Calculated properties

When an O dangling bond (backed by one Si) near the interface of SiO2 on Si(110) (at a depth of 5.8 Å in amorphous SiO2 from interface 1) is calculated with HISS (remark: one site in one model; shallow levels aren't counted), the stable charge across the gap of Si is -1 e.